DFT results

crystal  system  method  remark  result
wurtzite-phase ZnO  (0001) film at -3% biaxial strain, single domain  r2SCAN+rVV10  not checked against measurements; may be wrong, to judge by measurements  d33,eff of a clamped film along the film normal 3.45 pm/V
polar orthorhombic (Pca21) Hf₀.₅Zr₀.₅O₂ with Gd on 12.5% of the cation sites and Nb on 12.5% of the cation sites  stress-free, one quasi-random Hf12Zr12Gd4Nb4O64 cell, single domain, axis 1 the long one and 3 along the polarization as counted from fluorite  r2SCAN+rVV10  not checked against measurements  effective piezoelectric coefficient d33,f of a clamped film along c -5.91 pm/V
wurtzite-structure ZnO with 8.33% of its cation sites occupied by Be  (0001) film at -2% biaxial strain, one quasi-random Zn44Be4O48 cell, single domain  r2SCAN+rVV10  this method missed its lab check  d33,eff of a clamped film along the film normal 3.78 pm/V
wurtzite-structure ZnO with 8.33% of its cation sites occupied by Ca  (0001) film at -3% biaxial strain, one quasi-random Zn44Ca4O48 cell, single domain  GGA-PBEsol  the same calculation in r2SCAN+rVV10 missed its lab check  d33,eff of a clamped film along the film normal 3.73 pm/V